DFT results

InGaZnO4 (space group R3m) with 6.25% Zr substitution on the In sublattice (7.7×10²⁰ cm⁻³), host crystal with unmixed Ga and Zn layers at its undoped r2SCAN lattice constants, regularly spaced neutral dopants, without spin-orbit effects; LAK on r2SCAN geometries (remark: the same calculation in HSE06 missed its lab check); Moss–Burstein shift from rigid-band filling of the pure host to the same electron concentration: 0.979 eV; m*_opt (undoped host, rigid bands, same electron concentration): 0.394 m_0; unscreened Drude plasma frequency of the pure host with equivalent rigid-band electron doping: 1.64 eV
InGaZnO4 (space group R3m) doped with 1.4×10²¹ cm⁻³ Ce on 11.1% of the Ga sites, host crystal with unmixed Ga and Zn layers at its undoped r2SCAN lattice constants, regularly spaced neutral dopants, without spin-orbit effects; r2SCAN (remark: the same calculation in HSE06 missed its lab check; dopant states pin the Fermi level, so the carrier count is an estimate); Moss–Burstein shift from rigid-band filling of the pure host to the same electron concentration: 0.667 eV; m*_opt (undoped host, rigid bands, same electron concentration): 0.331 m_0; unscreened Drude plasma frequency of the pure host with equivalent rigid-band electron doping: 1.21 eV
InAs (F-43m) with Si on 3.12% of the As sites (5.6×10²⁰ cm⁻³), periodic array of neutral dopants, at the undoped r2SCAN+rVV10 lattice, no spin-orbit coupling; TASK on r2SCAN geometries (remark: the same calculation in HSE06 missed its lab check); ΔEBM (pristine host, rigid-band model, equal hole density): 0.365 eV; Drude effective mass for an equal density of holes in the rigid bands of the undoped host: 0.460 m_0; unscreened free-carrier plasma energy from rigid emptying of the undoped host's valence bands to the same hole concentration: 1.29 eV
Ge (Fd-3m) with P on 0.781% of the Ge sites (3.4×10²⁰ cm⁻³), periodic array of neutral dopants, at the undoped r2SCAN lattice, no spin-orbit coupling, conduction band edge taken at L; TASK on r2SCAN geometries (remark: the same calculation in HSE06 missed its lab check); Moss–Burstein shift from rigid-band filling of the pure host to the same electron concentration: 0.375 eV; m*_opt (undoped host, rigid bands, same electron concentration): 0.150 m_0; unscreened Drude plasma frequency of the pure host with equivalent rigid-band electron doping: 1.77 eV
hexagonal ZnO (P63mc) with Nb substituting for 2.78% of the Zn atoms (1.2×10²¹ cm⁻³), periodic array of neutral dopants, at the undoped r2SCAN lattice, site symmetry m, no spin-orbit coupling; TASK on r2SCAN geometries (remark: the same calculation in HSE06 missed its lab check; another form is close in energy, and other methods may prefer it); Moss–Burstein shift from rigid-band filling of the pure host to the same electron concentration: 1.281 eV; m*_opt (undoped host, rigid bands, same electron concentration): 0.460 m_0; unscreened Drude plasma frequency of the pure host with equivalent rigid-band electron doping: 1.88 eV
Te-doped InAs (F-43m, 2.8×10²⁰ cm⁻³, 1.56% of As sites substituted), periodic impurity array (q = 0), undoped r2SCAN+rVV10 latt. params., w/o SOC; LAK on r2SCAN geometries (remark: the same calculation in HSE06 missed its lab check; the sampled k-points may miss some valleys); upward shift of the absorption onset energy (pristine host, same electron density, uniform neutralising background): 1.149 eV; electron optical effective mass (undoped host, same electron concentration, jellium background): 0.242 m_0; bare plasma frequency ωp of the dopant-free host with equally many electrons in jellium: 1.26 eV
monoclinic β-Ga2O3 (C2/m) with 2.5% of the Ga atoms replaced by Ti (9.5×10²⁰ cm⁻³), periodic supercell, dopant charge state q = 0, site next to 6 O, undoped r2SCAN cell parameters, SOC not included; r2SCAN (remark: the same calculation in HSE06 missed its lab check; dopant states pin the Fermi level, so the carrier count is an estimate); Moss–Burstein shift from rigid-band filling of the pure host to the same electron concentration: 0.339 eV; m*_opt (undoped host, rigid bands, same electron concentration): 0.308 m_0; unscreened Drude plasma frequency of the pure host with equivalent rigid-band electron doping: 0.772 eV
germanium (space group Fd-3m) substitutionally doped with arsenic to 8.1×10²⁰ atoms/cm³ (1.85 atomic percent), periodically repeated neutral dopants, lattice constants fixed at the undoped r2SCAN values, no SOC, L-point conduction band edge; LAK on r2SCAN geometries (remark: the same calculation in HSE06 missed its lab check); Moss–Burstein shift from rigid-band filling of the pure host to the same electron concentration: 0.397 eV; m*_opt (undoped host, rigid bands, same electron concentration): 0.188 m_0; unscreened Drude plasma frequency of the pure host with equivalent rigid-band electron doping: 2.44 eV
InGaZnO4 (space group R3m) with 6.25% Ge substitution on the In sublattice (7.7×10²⁰ cm⁻³), host crystal with unmixed Ga and Zn layers at its undoped r2SCAN lattice constants, regularly spaced neutral dopants, without spin-orbit effects; r2SCAN (remark: the same calculation in HSE06 missed its lab check); Moss–Burstein shift from rigid-band filling of the pure host to the same electron concentration: 1.005 eV; m*_opt (undoped host, rigid bands, same electron concentration): 0.391 m_0; unscreened Drude plasma frequency of the pure host with equivalent rigid-band electron doping: 1.64 eV
InAs (F-43m) with 6.25% of the In atoms replaced by Cd (1.1×10²¹ cm⁻³), periodic impurity array (q = 0), undoped r2SCAN+rVV10 latt. params., w/o SOC; LAK on r2SCAN geometries (remark: the same calculation in HSE06 missed its lab check); blue shift of the absorption edge: 0.511 eV; optical effective mass of the valence-band holes: 0.520 m_0; plasma energy Ep without background dielectric screening: 1.72 eV
germanium (space group Fd-3m) substitutionally doped with aluminum to 8.1×10²⁰ atoms/cm³ (1.85 atomic percent), periodically repeated neutral dopants, lattice constants fixed at the undoped r2SCAN values, no SOC, L-point conduction band edge; LAK on r2SCAN geometries (remark: the same calculation in HSE06 missed its lab check); ΔEBM (pristine host, rigid-band model, equal hole density): 0.660 eV; Drude effective mass for an equal density of holes in the rigid bands of the undoped host: 0.303 m_0; unscreened free-carrier plasma energy from rigid emptying of the undoped host's valence bands to the same hole concentration: 1.92 eV
beta-Ga2O3 (C2/m) containing 1.6×10²¹ chlorine atoms per cubic centimeter in place of 2.78% of its oxygen atoms, ordered array of neutral impurities, 3 nearest-neighbor Ga of which 1 tetrahedral, pure host's r2SCAN lattice, local symmetry Cs, spin-orbit coupling neglected; r2SCAN (remark: the same calculation in HSE06 missed its lab check); Moss–Burstein shift from rigid-band filling of the pure host to the same electron concentration: 1.370 eV; m*_opt (undoped host, rigid bands, same electron concentration): 0.485 m_0; unscreened Drude plasma frequency of the pure host with equivalent rigid-band electron doping: 2.12 eV
Si-doped InAs (F-43m, 2.8×10²⁰ cm⁻³, 1.56% of As sites substituted), periodic impurity array (q = 0), undoped r2SCAN+rVV10 latt. params., w/o SOC; TASK on r2SCAN geometries (remark: the same calculation in HSE06 missed its lab check); ΔEBM (pristine host, rigid-band model, equal hole density): 0.245 eV; Drude effective mass for an equal density of holes in the rigid bands of the undoped host: 0.451 m_0; unscreened free-carrier plasma energy from rigid emptying of the undoped host's valence bands to the same hole concentration: 0.922 eV
Ge-doped GaAs (F-43m, 6.9×10²⁰ cm⁻³, 3.12% of As sites substituted), periodic dopants in the neutral charge state, lattice vectors of the r2SCAN-relaxed undoped host, spin-orbit effects omitted; LAK on r2SCAN geometries (remark: the same calculation in HSE06 missed its lab check); ΔEBM (pristine host, rigid-band model, equal hole density): 0.415 eV; Drude effective mass for an equal density of holes in the rigid bands of the undoped host: 0.426 m_0; unscreened free-carrier plasma energy from rigid emptying of the undoped host's valence bands to the same hole concentration: 1.49 eV
InP (F-43m) with Mg on 1.56% of the In sites (3.1×10²⁰ cm⁻³), periodic array of neutral dopants, at the undoped r2SCAN+rVV10 lattice, no spin-orbit coupling; LAK on r2SCAN geometries (remark: the same calculation in HSE06 missed its lab check); ΔEBM (pristine host, rigid-band model, equal hole density): 0.209 eV; Drude effective mass for an equal density of holes in the rigid bands of the undoped host: 0.537 m_0; unscreened free-carrier plasma energy from rigid emptying of the undoped host's valence bands to the same hole concentration: 0.887 eV
Si-doped GaAs (F-43m, 8.1×10²⁰ cm⁻³, 3.7% of As sites substituted), periodic dopants in the neutral charge state, lattice vectors of the r2SCAN-relaxed undoped host, spin-orbit effects omitted; LAK on r2SCAN geometries (remark: the same calculation in HSE06 missed its lab check); blue shift of the absorption edge: 0.399 eV; optical effective mass of the valence-band holes: 0.431 m_0; plasma energy Ep without background dielectric screening: 1.61 eV
monoclinic β-Ga2O3 (C2/m) with 1.67% of the Ga atoms replaced by Ge (6.3×10²⁰ cm⁻³), uncharged dopants in a regular array, each next to 4 oxygen atoms, r2SCAN lattice as before doping, mirror-only site symmetry, SOC ignored; TASK on r2SCAN geometries (remark: the same calculation in HSE06 missed its lab check; another form is close in energy, and other methods may prefer it); Moss–Burstein shift from rigid-band filling of the pure host to the same electron concentration: 0.781 eV; m*_opt (undoped host, rigid bands, same electron concentration): 0.406 m_0; unscreened Drude plasma frequency of the pure host with equivalent rigid-band electron doping: 1.47 eV
As-doped SnO2 (P42/mnm, 6.25% of Sn sites substituted, 1.7×10²¹ cm⁻³), periodic dopants in the neutral charge state, lattice vectors of the r2SCAN-relaxed undoped host, spin-orbit effects omitted; LAK on r2SCAN geometries (remark: the same calculation in HSE06 missed its lab check); Moss–Burstein shift from rigid-band filling of the pure host to the same electron concentration: 1.776 eV; m*_opt (undoped host, rigid bands, same electron concentration): 0.454 m_0; unscreened Drude plasma frequency of the pure host with equivalent rigid-band electron doping: 2.29 eV
Zn-doped InAs (F-43m, 6.6×10²⁰ cm⁻³, 3.7% of In sites substituted), periodic impurity array (q = 0), undoped r2SCAN+rVV10 latt. params., w/o SOC; LAK on r2SCAN geometries (remark: the same calculation in HSE06 missed its lab check); blue shift of the absorption edge: 0.370 eV; optical effective mass of the valence-band holes: 0.500 m_0; plasma energy Ep without background dielectric screening: 1.35 eV
InGaZnO4 (R3m) with Sn on 25% of the Ga sites (3.1×10²¹ cm⁻³), crystal with Ga and Zn in separate layers, periodic array of neutral dopants, at the undoped r2SCAN lattice, no spin-orbit coupling; LAK on r2SCAN geometries (remark: the same calculation in HSE06 missed its lab check); Moss–Burstein shift from rigid-band filling of the pure host to the same electron concentration: 1.960 eV; m*_opt (undoped host, rigid bands, same electron concentration): 0.646 m_0; unscreened Drude plasma frequency of the pure host with equivalent rigid-band electron doping: 2.56 eV
InGaZnO4 (space group R3m) doped with 3.1×10²¹ cm⁻³ H on 6.25% of the O sites, crystal with Ga and Zn in separate layers, periodic array of neutral dopants, site beside 1 Ga and 3 Zn, at the undoped r2SCAN lattice, no spin-orbit coupling; TASK on r2SCAN geometries (remark: the same calculation in HSE06 missed its lab check); Moss–Burstein shift from rigid-band filling of the pure host to the same electron concentration: 1.906 eV; m*_opt (undoped host, rigid bands, same electron concentration): 0.655 m_0; unscreened Drude plasma frequency of the pure host with equivalent rigid-band electron doping: 2.54 eV
In2O3:Zr (Ia-3, 6.25% of In sites, [Zr] = 1.9×10²¹ cm⁻³), neutral dopants periodically arranged on sites of symmetry 2 with 6-fold oxygen coordination, undoped lattice constants from r2SCAN, SOC omitted; LAK on r2SCAN geometries (remark: the same calculation in HSE06 missed its lab check; another form is close in energy, and other methods may prefer it); Moss–Burstein shift from rigid-band filling of the pure host to the same electron concentration: 1.680 eV; m*_opt (undoped host, rigid bands, same electron concentration): 0.463 m_0; unscreened Drude plasma frequency of the pure host with equivalent rigid-band electron doping: 2.39 eV
F-substituted ZnO (P63mc, O-site dopant fraction 2.08%, dopant density 8.8×10²⁰ cm⁻³), periodic dopants in the neutral charge state, lattice vectors of the r2SCAN-relaxed undoped host, spin-orbit effects omitted; LAK on r2SCAN geometries (remark: the same calculation in HSE06 missed its lab check); Moss–Burstein shift from rigid-band filling of the pure host to the same electron concentration: 1.140 eV; m*_opt (undoped host, rigid bands, same electron concentration): 0.438 m_0; unscreened Drude plasma frequency of the pure host with equivalent rigid-band electron doping: 1.67 eV
In2O3 in the Ia-3 structure with 3.12% substitution of In by W (9.5×10²⁰ cm⁻³), neutral dopants periodically arranged on sites of symmetry 2 with 6-fold oxygen coordination, undoped lattice constants from r2SCAN, SOC omitted; LAK on r2SCAN geometries (remark: the same calculation in HSE06 missed its lab check; another form is close in energy, and other methods may prefer it); Moss–Burstein shift from rigid-band filling of the pure host to the same electron concentration: 1.184 eV; m*_opt (undoped host, rigid bands, same electron concentration): 0.392 m_0; unscreened Drude plasma frequency of the pure host with equivalent rigid-band electron doping: 1.83 eV
Si-doped GaAs (F-43m, 6.9×10²⁰ cm⁻³, 3.12% of As sites substituted), periodic dopants in the neutral charge state, lattice vectors of the r2SCAN-relaxed undoped host, spin-orbit effects omitted; r2SCAN (remark: the same calculation in HSE06 missed its lab check); blue shift of the absorption edge: 0.399 eV; optical effective mass of the valence-band holes: 0.407 m_0; plasma energy Ep without background dielectric screening: 1.52 eV
Ge (Fd-3m) with In on 1.85% of the Ge sites (8.1×10²⁰ cm⁻³), periodic array of neutral dopants, at the undoped r2SCAN lattice, no spin-orbit coupling, conduction band edge taken at L; r2SCAN (remark: the same calculation in HSE06 missed its lab check); absorption-edge upshift ΔE (undoped host + jellium, same hole concentration p): 0.685 eV; m*_opt (undoped host + jellium, same hole concentration): 0.294 m_0; unscreened plasma energy of the undoped host at the same hole concentration with a jellium background: 1.95 eV
Te-doped GaAs (F-43m, 6.9×10²⁰ cm⁻³, 3.12% of As sites substituted), periodic dopants in the neutral charge state, lattice vectors of the r2SCAN-relaxed undoped host, spin-orbit effects omitted; LAK on r2SCAN geometries (remark: the same calculation in HSE06 missed its lab check; the sampled k-points may miss some valleys); upward shift of the absorption onset energy (pristine host, same electron density, uniform neutralising background): 0.636 eV; electron optical effective mass (undoped host, same electron concentration, jellium background): 0.211 m_0; bare plasma frequency ωp of the dopant-free host with equally many electrons in jellium: 2.12 eV
S-doped InAs (F-43m, 2.8×10²⁰ cm⁻³, 1.56% of As sites substituted), periodic impurity array (q = 0), undoped r2SCAN+rVV10 latt. params., w/o SOC; LAK on r2SCAN geometries (remark: the same calculation in HSE06 missed its lab check); Moss–Burstein shift from rigid-band filling of the pure host to the same electron concentration: 1.153 eV; m*_opt (undoped host, rigid bands, same electron concentration): 0.242 m_0; unscreened Drude plasma frequency of the pure host with equivalent rigid-band electron doping: 1.26 eV
GaAs (F-43m) with Cd on 3.12% of the Ga sites (6.9×10²⁰ cm⁻³), periodic array of neutral dopants, at the undoped r2SCAN lattice, no spin-orbit coupling; LAK on r2SCAN geometries (remark: the same calculation in HSE06 missed its lab check); ΔEBM (pristine host, rigid-band model, equal hole density): 0.415 eV; Drude effective mass for an equal density of holes in the rigid bands of the undoped host: 0.426 m_0; unscreened free-carrier plasma energy from rigid emptying of the undoped host's valence bands to the same hole concentration: 1.49 eV
InAs (F-43m) with 6.25% of the As atoms replaced by C (1.1×10²¹ cm⁻³), periodic impurity array (q = 0), undoped r2SCAN+rVV10 latt. params., w/o SOC; HSE06 on r2SCAN geometries (remark: this method missed its lab check); ΔEBM (pristine host, rigid-band model, equal hole density): 0.592 eV; Drude effective mass for an equal density of holes in the rigid bands of the undoped host: 0.477 m_0; unscreened free-carrier plasma energy from rigid emptying of the undoped host's valence bands to the same hole concentration: 1.79 eV
crystalline germanium (Fd-3m) doped to 1.4×10²¹ cm⁻³ with substitutional indium (3.12 atomic percent), periodically repeated neutral dopants, lattice constants fixed at the undoped r2SCAN values, no SOC, L-point conduction band edge; LAK on r2SCAN geometries (remark: the same calculation in HSE06 missed its lab check); ΔEBM (pristine host, rigid-band model, equal hole density): 0.877 eV; Drude effective mass for an equal density of holes in the rigid bands of the undoped host: 0.327 m_0; unscreened free-carrier plasma energy from rigid emptying of the undoped host's valence bands to the same hole concentration: 2.40 eV